HSE06 gives migration of the carbon interstitial in monoclinic ZrO2 (q = +4) (remark: this method missed its lab check) a migration barrier (along [0 0 1]) of 0.86 eV.

r2SCAN predicts that migration of the magnesium interstitial in bixbyite In2O3 (q = +2) has a migration barrier (in all three dimensions) of 1.16 eV.

r2SCAN on a learned potential's paths predicts that migration of the nitrogen interstitial in ScAlN2 (space group Pmc2_1, No. 26) (path: the easiest) has a migration barrier of 1.34 eV.

RPA+ on r2SCAN's orbitals gives Al migration by the interstitial mechanism in TiO2 (rutile, charge +3) (remark: this method missed its lab check) a migration barrier (along [0 0 1]) of 0.32 eV.

RPA+ on r2SCAN's orbitals predicts that migration of the lithium interstitial in zinc-blende BN (q = +1) (remark: this method missed its lab check) has a migration barrier (in all three dimensions) of 1.81 eV.

r2SCAN gives Ag migration by the interstitial mechanism in GaN (wurtzite, charge +1) (remark: this method missed its lab check) a migration barrier (within the (0 0 1) plane) of 0.31 eV.

r2SCAN predicts that migration of the gold interstitial in zinc-blende BAs (q = +1) (remark: this method missed its lab check) has a migration barrier (in all three dimensions) of 0.68 eV.

r2SCAN gives N migration by the interstitial mechanism in MoS2 (bulk 2H, charge 0, unpaired electrons: 1) (remark: this method missed its lab check) a migration barrier (within the (0 0 1) plane) of 2.23 eV.

r2SCAN on a learned potential's paths gives migration of the zinc interstitial in chalcopyrite ZnGeP2 (ion charge: 2, path: the easiest) a migration barrier of 0.38 eV.

HSE06 gives As migration by the vacancy mechanism in ZnTe (space group F-43m) (zinc-blende, on Te's site, paired with a vacancy of Te, charge +1) a migration barrier (in all three dimensions) of 2.08 eV and a top of the highest hop in which the guest moves of 2.08 eV.

r2SCAN gives migration of the lithium interstitial in β-Si3N4 (q = +1) a migration barrier (along [0 0 1]) of 0.03 eV.

HSE06 on a learned potential's paths predicts that lutetium vacancy hopping in Lu6Ge4O17 (space group P2/c, No. 13) (ion charge: 3, path: the easiest) has a migration barrier of 1.73 eV.

RPA+ on r2SCAN's orbitals gives migration of the carbon interstitial in wurtzite AlN (q = -2) (remark: In r2SCAN a form with the displaced host atom further from the guest, or the host further rearranged, lies up to 0.1 eV below the lowest compact form; this method missed its lab check) a migration barrier (in all three dimensions) of 1.72 eV.

CCSD(T) embedded in RPA+ predicts that Cl migration by the vacancy mechanism in SrCl2 (fluorite-type, charge +1) has a migration barrier (one hop, over the shortest distance, 3.50 Å) of 0.22 eV.

r2SCAN gives migration of the carbon interstitial in β-Ga2O3 (q = 0) a migration barrier (along [0 1 0]) of 1.81 eV, a upper bound on the migration barrier (within the (2 0 -1) plane) of 2.32 eV and a upper bound on the migration barrier (in all three dimensions) of 2.46 eV.

HSE06 gives Sn migration by the interstitial mechanism in SiC (space group F-43m) (3C, charge +4) a migration barrier (in all three dimensions) of 4.99 eV.

r2SCAN gives migration of the potassium interstitial in hexagonal La2O3 (q = +1) a migration barrier (within the (0 0 1) plane) of 1.17 eV and a upper bound on the migration barrier (in all three dimensions) of 2.75 eV.

r2SCAN gives vacancy-assisted diffusion of substitutional zirconium on aluminum sites in corundum Al2O3 (q = -2) a migration barrier (in all three dimensions) of 2.63 eV and a top of the highest hop in which the guest moves of 2.19 eV.

CCSD(T) embedded in RPA+ gives vacancy-assisted diffusion of substitutional sulfur on oxygen sites in zircon-type HfSiO4 (q = +2) (remark: this method missed its lab check) a migration barrier (in all three dimensions) of 2.51 eV.

HSE06 predicts that migration of the tin interstitial in diamond-cubic Ge (q = +2) has a migration barrier (in all three dimensions) of 1.30 eV.

r2SCAN predicts that migration of the helium interstitial in ordered zinc-blende SiGe (q = 0) has a migration barrier (in all three dimensions) of 0.72 eV.

RPA+ on r2SCAN's orbitals predicts that migration of the vanadium interstitial in wurtzite ZnO (q = +3, unpaired electrons: 2) (remark: In r2SCAN a form with the displaced host atom further from the guest, or the host further rearranged, lies up to 0.3 eV below the lowest compact form; this method missed its lab check) has a migration barrier (in all three dimensions) of 1.29 eV.

RPA+ on HSE06's orbitals gives migration of the tungsten interstitial in rhombohedral LaAlO3 (q = +2, unpaired electrons: 2) (remark: If the spin changes on the way, to 0 unpaired electrons, the barrier in r2SCAN could be as low as 1.05 eV, or lower if opposite spins part; If the spin changes on the way, to 0 unpaired electrons, the barrier in HSE06 could be as low as 1.02 eV, or lower if opposite spins part; this method missed its lab check) a migration barrier (along [1 2 -1]) of 1.68 eV.

r2SCAN predicts that migration of the argon interstitial in bixbyite Y2O3 (q = 0) (remark: this method missed its lab check) has a migration barrier (in all three dimensions) of 1.82 eV.